formula & system & functional & remark & core-level In 3d binding-energy shift (relative to its element's mean in the defect-free film) [eV] \\
\hline
InGaZnO$_4$ in a low-density amorphous state at 4.75 g/cm³ & In atom (neighbours O at 2.03, 2.12 and 2.16 Å; H at 1.71 Å; nearest metal Zn at 3.03 Å; 1.71 Å from the defect) at an O vacancy holding two H (charge +2; as one H on metal and a hydroxyl; the missing O was bonded to 2 In and 1 Zn; nearest metals In at 2.0 Å, Zn at 2.5 Å, Zn at 2.8 Å, Zn at 3.7 Å and Ga at 4.0 Å) & HSE06 ΔSCF on r2SCAN geometries & not checked against measurements; a learned potential made the glass; includes a lasting rearrangement of the glass; without the cell's charged background, about 0.2 eV higher per unit of positive charge & 0.22 \\